Simulation summary

one adsorbed Cl atom on the bare (100) surface of MgO
functional: transition-state theory on PBEsol with r2SCAN+rVV10's prefactor
remark: the same calculation in r2SCAN+rVV10 missed its lab check on barriers
hopping rate per path in the easiest direction at 25 °C: 2.2e+08 s⁻¹
hopping rate per path in the easiest direction at 100 °C: 1.3e+09 s⁻¹
hopping rate per path in the easiest direction at 250 °C: 9.4e+09 s⁻¹
hopping rate per path in the easiest direction at 400 °C: 2.9e+10 s⁻¹

isolated Y adatom on Rh(110)
functional: transition-state theory on r2SCAN+rVV10 with PBEsol's prefactor
remark: this method missed its lab check on barriers; the slab's magnetism may be an artefact; only a scale, as the barrier is under 3 kT
hopping rate per path in the easiest direction at 25 °C: 9.6e+10 s⁻¹
hopping rate per path in the easiest direction at 100 °C: 1.6e+11 s⁻¹
hopping rate per path in the easiest direction at 250 °C: 2.8e+11 s⁻¹
hopping rate per path in the easiest direction at 400 °C: 3.8e+11 s⁻¹

isolated Ta atom adsorbed on the clean α-Al2O3(0001) surface
functional: transition-state theory on PBEsol with r2SCAN+rVV10's prefactor
remark: the same calculation in r2SCAN+rVV10 missed its lab check on barriers; assumes that the spin changes freely along the path
hopping rate per path in the easiest direction at 25 °C: 5.5e-12 s⁻¹
hopping rate per path in the easiest direction at 100 °C: 3.7e-07 s⁻¹
hopping rate per path in the easiest direction at 250 °C: 0.12 s⁻¹
hopping rate per path in the easiest direction at 400 °C: 130 s⁻¹

a single Al adatom on Al(111) with Mn in a quarter of its top layer
functional: transition-state theory on RPBE with PBEsol's prefactor
remark: not checked against measurements; the adatom is metastable, as it's lower once it enters or rearranges the surface; the adatom is partly embedded, or the surface buckles under it; the added element's arrangement is assumed
hopping rate per path in the easiest direction at 25 °C: 18000 s⁻¹
hopping rate per path in the easiest direction at 100 °C: 1e+06 s⁻¹
hopping rate per path in the easiest direction at 250 °C: 1.1e+08 s⁻¹
hopping rate per path in the easiest direction at 400 °C: 1.4e+09 s⁻¹